First-principles data

According to DFT (r2SCAN), orthorhombic ScNb2B4 (space group Immm) has a bare plasma frequency ωpl of 4.53 eV, a Fermi velocity vF (rms) of 6.13 ×10⁵ m/s, a bulk resistivity × electron mean free path of 15.2 ×10⁻¹⁶ Ω m², an ωp,min of 3.30 eV, a largest intraband plasma frequency of 6.17 eV and an electrical resistivity times electron mean free path (ρ·λ) for transport along the best axis of 8.30 ×10⁻¹⁶ Ω m². According to DFT (r2SCAN), CaIrZnIn (space group Cmc21) has a bare plasma frequency ωpl of 4.21 eV, a Fermi velocity vF (rms) of 5.08 ×10⁵ m/s, a bulk resistivity × electron mean free path of 16.0 ×10⁻¹⁶ Ω m², an ωp,min of 2.07 eV, a largest intraband plasma frequency of 5.03 eV and an electrical resistivity times electron mean free path (ρ·λ) for transport along the best axis of 10.8 ×10⁻¹⁶ Ω m². At the r²SCAN+rVV10 level, monoclinic Sr2ZnInN (space group P21/m) shows a bare plasma frequency ωpl of 3.07 eV, a Fermi velocity vF (rms) of 5.30 ×10⁵ m/s, a bulk resistivity × electron mean free path of 30.9 ×10⁻¹⁶ Ω m², an ωp,min of 0.78 eV, a largest intraband plasma frequency of 4.41 eV and an electrical resistivity times electron mean free path (ρ·λ) for transport along the best axis of 18.2 ×10⁻¹⁶ Ω m². According to r²SCAN+rVV10, Y3BiAs (space group Pnma) has a bare plasma frequency ωpl of 1.71 eV, a Fermi velocity vF (rms) of 2.10 ×10⁵ m/s, a bulk resistivity × electron mean free path of 38.6 ×10⁻¹⁶ Ω m², an ωp,min of 1.05 eV, a largest intraband plasma frequency of 2.24 eV and an electrical resistivity times electron mean free path (ρ·λ) for transport along the best axis of 24.9 ×10⁻¹⁶ Ω m². According to DFT (r2SCAN), orthorhombic Ga5Sn (space group Cmmm) has a bare plasma frequency ωpl of 10.70 eV, a Fermi velocity vF (rms) of 15.5 ×10⁵ m/s, a bulk resistivity × electron mean free path of 6.95 ×10⁻¹⁶ Ω m², an ωp,min of 10.45 eV, a largest intraband plasma frequency of 10.90 eV and an electrical resistivity times electron mean free path (ρ·λ) for transport along the best axis of 6.66 ×10⁻¹⁶ Ω m². At the DFT (r2SCAN) level, tetragonal Ba2SrCaAu (space group P4/mmm) shows a bare plasma frequency ωpl of 2.53 eV, a Fermi velocity vF (rms) of 4.32 ×10⁵ m/s, a bulk resistivity × electron mean free path of 36.0 ×10⁻¹⁶ Ω m², an ωp,min of 2.37 eV, a largest intraband plasma frequency of 2.61 eV and an electrical resistivity times electron mean free path (ρ·λ) for transport along the best axis of 34.2 ×10⁻¹⁶ Ω m². According to DFT (r2SCAN), rhombohedral Y3Ag3SbS8 (space group R-3m) has a bare plasma frequency ωpl of 1.64 eV, a Fermi velocity vF (rms) of 3.88 ×10⁵ m/s, a bulk resistivity × electron mean free path of 71.2 ×10⁻¹⁶ Ω m², an ωp,min of 0.14 eV, a largest intraband plasma frequency of 2.01 eV and an electrical resistivity times electron mean free path (ρ·λ) for transport along the best axis of 47.6 ×10⁻¹⁶ Ω m². At the DFT (r2SCAN) level, Hf2AgGa3 (space group Cm) shows a bare plasma frequency ωpl of 3.48 eV, a Fermi velocity vF (rms) of 4.84 ×10⁵ m/s, a bulk resistivity × electron mean free path of 20.3 ×10⁻¹⁶ Ω m², an ωp,min of 2.93 eV, a largest intraband plasma frequency of 4.08 eV and an electrical resistivity times electron mean free path (ρ·λ) for transport along the best axis of 15.6 ×10⁻¹⁶ Ω m². According to DFT (r2SCAN), AgZn6Ga2 (space group Immm) has a bare plasma frequency ωpl of 6.49 eV, a Fermi velocity vF (rms) of 11.5 ×10⁵ m/s, a bulk resistivity × electron mean free path of 14.0 ×10⁻¹⁶ Ω m², an ωp,min of 5.81 eV, a largest intraband plasma frequency of 7.24 eV and an electrical resistivity times electron mean free path (ρ·λ) for transport along the best axis of 11.4 ×10⁻¹⁶ Ω m². According to DFT (r2SCAN), cubic TaMoZn4 (space group F-43m) has a bare plasma frequency ωpl of 3.45 eV, a Fermi velocity vF (rms) of 3.96 ×10⁵ m/s and a bulk resistivity × electron mean free path of 18.1 ×10⁻¹⁶ Ω m². According to DFT (r2SCAN), hexagonal LaPd2Zn3 (space group P6/mmm) has a bare plasma frequency ωpl of 5.45 eV, a Fermi velocity vF (rms) of 5.58 ×10⁵ m/s, a bulk resistivity × electron mean free path of 10.4 ×10⁻¹⁶ Ω m², an ωp,min of 4.31 eV, a largest intraband plasma frequency of 7.22 eV and an electrical resistivity times electron mean free path (ρ·λ) for transport along the best axis of 6.38 ×10⁻¹⁶ Ω m². At the DFT (r2SCAN) level, rhombohedral Ba2CaGa2 (space group R-3m) shows a bare plasma frequency ωpl of 2.25 eV, a Fermi velocity vF (rms) of 3.86 ×10⁵ m/s, a bulk resistivity × electron mean free path of 38.9 ×10⁻¹⁶ Ω m², an ωp,min of 1.93 eV, a largest intraband plasma frequency of 2.78 eV and an electrical resistivity times electron mean free path (ρ·λ) for transport along the best axis of 26.7 ×10⁻¹⁶ Ω m². At the DFT (r2SCAN) level, Ti5Te4 (space group I4/m) shows a bare plasma frequency ωpl of 1.03 eV, a Fermi velocity vF (rms) of 1.40 ×10⁵ m/s, a bulk resistivity × electron mean free path of 69.8 ×10⁻¹⁶ Ω m², an ωp,min of 0.99 eV, a largest intraband plasma frequency of 1.05 eV and an electrical resistivity times electron mean free path (ρ·λ) for transport along the best axis of 66.4 ×10⁻¹⁶ Ω m². According to DFT (r2SCAN), rhombohedral MgAg12In6 (space group R-3) has a bare plasma frequency ωpl of 5.65 eV, a Fermi velocity vF (rms) of 8.48 ×10⁵ m/s, a bulk resistivity × electron mean free path of 13.9 ×10⁻¹⁶ Ω m², an ωp,min of 4.96 eV, a largest intraband plasma frequency of 6.83 eV and an electrical resistivity times electron mean free path (ρ·λ) for transport along the best axis of 9.89 ×10⁻¹⁶ Ω m². According to DFT (r2SCAN), trigonal BiAlTaO6 (space group P312) has a bare plasma frequency ωpl of 2.55 eV, a Fermi velocity vF (rms) of 3.00 ×10⁵ m/s, a bulk resistivity × electron mean free path of 24.8 ×10⁻¹⁶ Ω m², an ωp,min of 2.38 eV, a largest intraband plasma frequency of 2.86 eV and an electrical resistivity times electron mean free path (ρ·λ) for transport along the best axis of 19.7 ×10⁻¹⁶ Ω m². At the DFT (r2SCAN) level, cubic ZnCo4S8 (space group F-43m) shows a bare plasma frequency ωpl of 1.99 eV, a Fermi velocity vF (rms) of 1.63 ×10⁵ m/s and a bulk resistivity × electron mean free path of 21.7 ×10⁻¹⁶ Ω m².